Calculated properties

| Crystal | System | Theory | Remark | Result |
|---|---|---|---|---|
| reaction Al(CH3)3* → Al(CH3)2* + CH3* on Al-terminated γ-TiAl(110) precovered with 17.5 F per nm² | 1.37 nm² surface supercell | optB88-vdW//rev-vdW-DF2 | the same calculation in rev-vdW-DF2 missed its lab check on clean surfaces' barriers; the surface itself rearranges; the layer rearranges into a lower form than its reference; the layer has a lower arrangement that the search missed; the barrier may be too high, as the path starts above the reactants' lowest state; the search may have missed a lower arrangement of the layer; may include a further rebuilding of the surface | reverse barrier height, Eb,rev, from products at infinite separation on the surface 1.99 eV |
| non-crystalline In-Ga oxide of metal composition In:Ga = 2:1 | O atom (bonded to 2 In and 2 Ga; 3.00 Å from the defect) at interstitial H (charge -1; as H on metal; nearest metals In at 1.8 Å, Ga at 2.5 Å, Ga at 2.8 Å, Ga at 2.9 Å and Ga at 3.0 Å) | LAK on r2SCAN geometries | such values missed their lab check; a learned potential made the glass; usually not the lowest form at this charge; includes a lasting rearrangement of the glass | ¹⁷O QCC (C_Q) -2.28 MHz |